Q: What does PBEsol + Kubo-Greenwood give for carbon atoms inserted at random interstitial positions in Ta (space group #229) (6.0 per 100 lattice sites, atoms at rest, averaged over directions) (remark: not checked against measurements)?
A: The residual resistivity is 29.6 μΩ cm and the residual resistivity per defect concentration is 4.9 μΩ cm per % of sites.

Q: What does r2SCAN + Kubo-Greenwood on PBEsol geometries give for oxygen atoms inserted at random interstitial positions in Mo (space group #229) (12.0 per 100 lattice sites, atoms at rest, averaged over directions) (remark: not checked against measurements)?
A: The residual resistivity is 77.4 μΩ cm and the residual resistivity per defect concentration is 6.5 μΩ cm per % of sites.

Task: estimate the LDA + Kubo-Greenwood on PBEsol geometries result for nitrogen atoms inserted at random interstitial positions in AlNi (space group #221) (2.8 per 100 lattice sites, atoms at rest, averaged over directions) (remark: not checked against measurements).
Answer: residual resistivity 39.0 μΩ cm and residual resistivity per defect concentration 14 μΩ cm per % of sites

Q: What does LDA + Kubo-Greenwood on PBEsol geometries give for randomly placed P atoms on Si sites in WSi2 (space group I4/mmm) (12.2 per 100 lattice sites, or 18% of the Si sites, atoms at rest, averaged over directions) (remark: not checked against measurements; the extrapolation to zero broadening is over 20% unsure; the host has few or slow carriers, so it may be off severalfold)?
A: The residual resistivity is 26.4 μΩ cm and the residual resistivity per defect concentration is 2.2 μΩ cm per % of sites.

Task: estimate the r2SCAN + Kubo-Greenwood on PBEsol geometries result for anti-site disordering in ZrAl3 (space group #139) (D023 structure, long-range order parameter 0.49, where 1 is ordered and 0 random, atoms at rest, averaged over directions) (remark: not checked against measurements; a cell changed shape, which a film might not allow).
Answer: residual resistivity 133 μΩ cm

Task: estimate the LDA + Kubo-Greenwood on PBEsol geometries result for Cu randomly substituted for Al in AlRh (space group #221) (11.8 per 100 lattice sites, or 24% of the Al sites, atoms at rest, averaged over directions) (remark: not checked against measurements).
Answer: residual resistivity 39.3 μΩ cm and residual resistivity per defect concentration 3.3 μΩ cm per % of sites

Task: estimate the r2SCAN + Kubo-Greenwood on PBEsol geometries result for oxygen atoms inserted at random interstitial positions in CoSi2 (space group #225) (5.8 per 100 lattice sites, atoms at rest, averaged over directions) (remark: not checked against measurements; not fully relaxed).
Answer: residual resistivity 59.1 μΩ cm and residual resistivity per defect concentration 10 μΩ cm per % of sites

Task: estimate the LDA + Kubo-Greenwood on PBEsol geometries result for oxygen atoms inserted at random interstitial positions in RuSi (space group #221) (11.8 per 100 lattice sites, atoms at rest, averaged over directions) (remark: not checked against measurements; the true value may be far higher, owing to localization; many defects may have changed form on relaxing; a cell changed shape, which a film might not allow).
Answer: residual resistivity 351 μΩ cm and residual resistivity per defect concentration 30 μΩ cm per % of sites

Q: What does PBEsol + Kubo-Greenwood give for P randomly substituted for Rh in Rh (space group #225) (5.8 per 100 lattice sites, atoms at rest, averaged over directions) (remark: not checked against measurements)?
A: The residual resistivity is 24.4 μΩ cm and the residual resistivity per defect concentration is 4.2 μΩ cm per % of sites.

Q: What does LDA + Kubo-Greenwood on PBEsol geometries give for a-Ir80O20 (melt-quenched, atoms at rest) (remark: the same calculation in r2SCAN missed its lab check on glasses; its elements have begun to separate, so it may depend on the cell's size; a learned potential made the glass)?
A: The residual resistivity is 116 μΩ cm.

Q: What does r2SCAN + Kubo-Greenwood on PBEsol geometries give for Al randomly substituted for Ru in Ru (space group #194) (6.2 per 100 lattice sites, atoms at rest, averaged over directions) (remark: not checked against measurements)?
A: The residual resistivity is 42.8 μΩ cm and the residual resistivity per defect concentration is 6.8 μΩ cm per % of sites.

Task: estimate the r2SCAN + Kubo-Greenwood on PBEsol geometries result for hydrogen atoms inserted at random interstitial positions in AlIr (space group #221) (6.1 per 100 lattice sites, atoms at rest, averaged over directions) (remark: not checked against measurements; over 15% unsure, as the sampled cells differ; the extrapolation to zero broadening is over 20% unsure; spin-orbit coupling, which is left out, would probably raise it; a cell changed shape, which a film might not allow; not fully relaxed).
Answer: residual resistivity 33.9 μΩ cm and residual resistivity per defect concentration 5.5 μΩ cm per % of sites

Q: What does LDA + Kubo-Greenwood on PBEsol geometries give for anti-site disordering in Al3Os2 (space group #139) (long-range order parameter 0.00, where 1 is ordered and 0 random, begun with parallel moments, atoms at rest, averaged over directions, two spin channels in parallel) (remark: not checked against measurements; spin mixing could raise it; the lattice partly rebuilt itself on relaxing; a cell changed shape, which a film might not allow)?
A: The residual resistivity is 276 μΩ cm.

Task: estimate the LDA + Kubo-Greenwood on PBEsol geometries result for randomly distributed Si vacancies in Hf2Si (space group #140) (6.2 per 100 lattice sites, or 19% of the Si sites, atoms at rest, averaged over directions) (remark: not checked against measurements).
Answer: residual resistivity 98.9 μΩ cm and residual resistivity per defect concentration 16 μΩ cm per % of sites

Q: What does LDA + Kubo-Greenwood on PBEsol geometries give for anti-site disordering in TiSi2 (space group #63) (long-range order parameter 0.75, where 1 is ordered and 0 random, atoms at rest, averaged over directions) (remark: not checked against measurements)?
A: The residual resistivity is 174 μΩ cm.

Task: estimate the LDA + Kubo-Greenwood on PBEsol geometries result for randomly distributed Si vacancies in V3Si (space group #223) (6.2 per 100 lattice sites, or 25% of the Si sites, atoms at rest, averaged over directions) (remark: not checked against measurements; may be somewhat high, as the method gives the perfect crystal a resistivity too; many defects may have changed form on relaxing).
Answer: residual resistivity 96.6 μΩ cm and residual resistivity per defect concentration 15 μΩ cm per % of sites

Q: What does r2SCAN + Kubo-Greenwood on PBEsol geometries give for anti-site disordering in AlLi (space group #227) (long-range order parameter 0.00, where 1 is ordered and 0 random, atoms at rest, averaged over directions) (remark: not checked against measurements; a cell changed shape, which a film might not allow)?
A: The residual resistivity is 86.4 μΩ cm.

Task: estimate the r2SCAN + Kubo-Greenwood on PBEsol geometries result for Si randomly substituted for Ta in TaSi2 (space group #180) (3.2 per 100 lattice sites, or 10% of the Ta sites, atoms at rest, averaged over directions) (remark: not checked against measurements; many defects may have changed form on relaxing).
Answer: residual resistivity 153 μΩ cm and residual resistivity per defect concentration 48 μΩ cm per % of sites

Task: estimate the PBEsol + Kubo-Greenwood result for amorphous Ta2N (melt-quenched, atoms at rest) (remark: the same calculation in r2SCAN missed its lab check on glasses; a learned potential made the glass).
Answer: residual resistivity 202 μΩ cm

Task: estimate the LDA + Kubo-Greenwood on PBEsol geometries result for randomly placed Al atoms on Mo sites in Mo2N (space group I41/amd) (3.1 per 100 lattice sites, or 5% of the Mo sites, atoms at rest, averaged over directions) (remark: not checked against measurements; the perfect host distorts too; even the perfect host changes shape in PBEsol, so it may not keep this structure).
Answer: residual resistivity 70.8 μΩ cm and residual resistivity per defect concentration 23 μΩ cm per % of sites

Q: What does r2SCAN + Kubo-Greenwood on PBEsol geometries give for a-Co65Al35 (melt-quenched, begun with parallel moments, atoms at rest, two spin channels in parallel) (remark: the same calculation in PBEsol missed its lab check on glasses; spin mixing could raise it; one sample is partly crystalline; this functional tends to overestimate metals' moments; a learned potential made the glass)?
A: The residual resistivity is 94.2 μΩ cm.

Q: What does r2SCAN + Kubo-Greenwood on PBEsol geometries give for randomly distributed Si vacancies in W5Si3 (space group #140) (6.2 per 100 lattice sites, or 17% of the Si sites, atoms at rest, averaged over directions) (remark: not checked against measurements; spin-orbit coupling, which is left out, would probably raise it)?
A: The residual resistivity is 105 μΩ cm and the residual resistivity per defect concentration is 17 μΩ cm per % of sites.

Q: What does r2SCAN + Kubo-Greenwood on PBEsol geometries give for Ti randomly substituted for Al in TiAl3 (space group #139) (D022 structure, 6.2 per 100 lattice sites, or 8% of the Al sites, atoms at rest, averaged over directions) (remark: not checked against measurements)?
A: The residual resistivity is 132 μΩ cm and the residual resistivity per defect concentration is 21 μΩ cm per % of sites.

Task: estimate the PBEsol + Kubo-Greenwood result for carbon atoms inserted at random interstitial positions in Ti (space group #194) (3.1 per 100 lattice sites, atoms at rest, averaged over directions) (remark: not checked against measurements; the extrapolation to zero broadening is over 20% unsure).
Answer: residual resistivity 45.0 μΩ cm and residual resistivity per defect concentration 14 μΩ cm per % of sites